{"formula": "PaKCsCl6", "sg": "#163", "xc": "r²SCAN+rVV10", "E_form [eV/atom]": -2.3}